Calculated properties

Compound & Symmetry & Case & Method & Result \\
\hline
HfV₃CN₂ & Imm2 & - & MACE-MPA-0 (machine-learned potential) & lowest optical phonon at the zone centre (negative if imaginary) 83.82 cm⁻¹ \\
TiAl3-type TaNi₃ & - & (100) in-plane biaxial strain of +1.2% & r2SCAN meta-GGA & lowest optical phonon at the zone centre (negative if imaginary) 159.0 cm⁻¹ \\
CV₂ & P-3m1 & +2.4% axial strain along [11-20] at fixed cross-section & r2SCAN meta-GGA & lowest optical phonon at the zone centre (negative if imaginary) 199.3 cm⁻¹ \\
TaW₃ & P4/mmm & - & HISS & lowest optical phonon at the zone centre (negative if imaginary) 158.6 cm⁻¹ \\
WRh₃Al₄ & Pmmm & - & SevenNet-l3i5 (machine-learned potential) & lowest optical phonon at the zone centre (negative if imaginary) 76.29 cm⁻¹ \\
NaAuZn₂Sn & I4mm & cell parameters taken from SrAuZn₂Sn & DFT (PBEsol) & lowest optical phonon at the zone centre (negative if imaginary) 19.40 cm⁻¹ \\
RbKCaH4 & I4mm & - & PBEsol+D3(BJ) & lowest optical phonon at the zone centre (negative if imaginary) 73.12 cm⁻¹; mean electronic relative permittivity 3.127; long-wavelength refractive index (mean over directions) 1.768; birefringence (extraordinary less ordinary index) -0.012 \\
SrCa2Si & P4/mmm & - & PET-OMat-S (machine-learned potential) & lowest optical phonon at the zone centre (negative if imaginary) 58.46 cm⁻¹ \\
ordered SrSe₀.₅Te₀.₅ & R3m & - & DFT (PBEsol) & lowest optical phonon at the zone centre (negative if imaginary) 20.61 cm⁻¹; mean lattice thermal conductivity at 300 K 1.461 W/(m K); lattice thermal conductivity across the c axis at 300 K 1.674 W/(m K); lattice thermal conductivity along the c axis at 300 K 1.035 W/(m K); mean lattice thermal conductivity at 300 K with a single isotope of each element 1.468 W/(m K) \\
In₃GaAlN₅ & R3m & under biaxial strain of +3% in the (10-10) plane, other dimensions fixed & DFT (PBEsol) & lowest optical phonon at the zone centre (negative if imaginary) 59.73 cm⁻¹ \\
InGa₃AlSb₅ & R3m & (0001) in-plane biaxial strain of +1% & PET-OMat-S (machine-learned potential) & lowest optical phonon at the zone centre (negative if imaginary) 28.32 cm⁻¹ \\
Mg₃Zn₃S₄Te₂ & P3m1 & - & r2SCAN meta-GGA & lowest optical phonon at the zone centre (negative if imaginary) 26.78 cm⁻¹ \\
HgInAlTe₄ & I-4 & - & DFT (PBEsol) & lowest optical phonon at the zone centre (negative if imaginary) 40.59 cm⁻¹ \\
orthorhombic GeS & Pnma & +1.5% shear strain between [010] and [100] & optB88-vdW & lowest optical phonon at the zone centre (negative if imaginary) 41.60 cm⁻¹ \\
Zn₇S₃Te₄ & Imm2 & +3% shear, axes [001] and [100] & Stillinger-Weber (force field) & lowest optical phonon at the zone centre (negative if imaginary) 44.18 cm⁻¹ \\
YNi₄Ga & Cmmm & cell parameters taken from YNi₄Si & DFT (PBEsol) & lowest optical phonon at the zone centre (negative if imaginary) 113.6 cm⁻¹ \\
ZrNi₂Si₂ & I4/mmm & (001) in-plane biaxial strain of -1.2% & r2SCAN meta-GGA & lowest optical phonon at the zone centre (negative if imaginary) 176.0 cm⁻¹ \\
cubic Na3Sb & Fm-3m & - & DFT (PBEsol) & lowest optical phonon at the zone centre (negative if imaginary) 87.21 cm⁻¹ \\
Sr₂AuO₂Cl & R-3m & - & r²SCAN+D3(BJ) & lowest optical phonon at the zone centre (negative if imaginary) 55.95 cm⁻¹; mean electronic relative permittivity 3.569; long-wavelength refractive index (mean over directions) 1.889; birefringence (extraordinary less ordinary index) -0.032 \\
InGeO₃ & P-31m & - & rVV10 & lowest optical phonon at the zone centre (negative if imaginary) 71.85 cm⁻¹; mean lattice thermal conductivity at 300 K 17.05 W/(m K); lattice thermal conductivity across the c axis at 300 K 18.93 W/(m K); mean lattice thermal conductivity at 300 K with a single isotope of each element 17.19 W/(m K) \\
Sr₂SnI₆ & C2/m & (001) in-plane biaxial strain of +1.5% & PET-OMat-S+D3(BJ) (machine-learned potential) & lowest optical phonon at the zone centre (negative if imaginary) 17.46 cm⁻¹ \\
LaHAt2 & P63/mmc & - & PET-MAD-S 1.6+D3(BJ) (machine-learned potential) & lowest optical phonon at the zone centre (negative if imaginary) 15.08 cm⁻¹ \\
TiNb5 & Cmmm & at 5 GPa & r2SCAN meta-GGA & lowest optical phonon at the zone centre (negative if imaginary) 96.25 cm⁻¹ \\
Ag₅Mg & R32 & - & DFT (PBEsol) & lowest optical phonon at the zone centre (negative if imaginary) 77.55 cm⁻¹ \\